Calculated properties

Q: What does r2SCAN meta-GGA give for the (0001) surface of YbCu2Al (space group P63/mmc)?
A: The surface energy is 1.06 J/m2.

Q: What does r2SCAN+rVV10 give for the (101) facet of B2P2H7F3 (space group P1)?
A: The surface energy is 0.15 J/m2.

Task: estimate the r2SCAN meta-GGA result for the (001) facet of ordered Ge0.25Si0.75C (space group I-42m) (remark: may be polar).
Answer: surface energy 3.06 J/m2

Q: What does r2SCAN meta-GGA give for the (11-1) facet of ordered CuBSe0.5S1.5 (space group C2)?
A: The surface energy is 0.32 J/m2.

Q: What does r2SCAN+rVV10 give for the (110) facet of Si3(BO3)4 (space group F-43c) (remark: perhaps lowered by a distortion)?
A: The surface energy is 1.19 J/m2.

Task: estimate the r2SCAN meta-GGA result for the (10-10) facet of Ag2PdO3 (space group P6_3cm) (remark: may be polar).
Answer: surface energy 0.76 J/m2

Q: What does r2SCAN+rVV10 give for the (10-1) facet of TlSn2Br5 (space group P2_1/c) (remark: perhaps lowered by a distortion)?
A: The surface energy is 0.28 J/m2.

Task: estimate the r2SCAN+D4 result for the (10-14) facet of GeBr2 (space group R-3m).
Answer: surface energy 0.07 J/m2

Task: estimate the r2SCAN+rVV10 result for the (1-11) facet of CsBr2Cl5 (space group P-1).
Answer: surface energy 0.15 J/m2

Q: What does r2SCAN+rVV10 give for the (010) surface of Sr3Ag8TiNb3O13 (space group C2)?
A: The surface energy is 1.21 J/m2.

Task: estimate the r2SCAN meta-GGA result for the (001) facet of LaSbO4 (space group P2_1/c).
Answer: surface energy 1.19 J/m2

Q: What does r2SCAN meta-GGA give for the (100) facet of orthorhombic VIr?
A: The surface energy is 2.98 J/m2.